gray arsenic [R$\bar{3}$m]; r²SCAN+D4; rigidity modulus: 26 GPa; E-modulus: 64 GPa; vs expt.: Young's modulus 39 GPa